We ran r2SCAN meta-GGA on GaAs (F-43m) with Pb on 1.56% of the Ga sites (3.4×10²⁰ cm⁻³) (periodic array of neutral dopants, at the undoped r2SCAN lattice, no spin-orbit coupling) (remark: not checked against measurements; its carriers are neither clearly free nor bound) and found that its band velocity relative to the undoped band's (corrected for the array's band folding, conduction band, at the level that one electron per dopant would reach) is 0.97, its spectral weight kept by the unfolded band (conduction band, at the level that one electron per dopant would reach) is 81 %, its share of the band on Pb (conduction band, at the level that one electron per dopant would reach) is 0.9 % and its share of the band on the replaced atom before doping (conduction band, at the level that one electron per dopant would reach) is 0.9 %.